Computed values

(111) surface of germanium with every outermost atom terminated by a single hydrogen atom, etch step (*Ge)SiF3 + HF(g) → *GeH + SiF4(g) (HF breaking the last Si-Ge back bond), supercell cross-section 1.25 nm²
functional: r2SCAN+rVV10
Ge–H distance of the newly created bond at the product geometry: 1.54 angstrom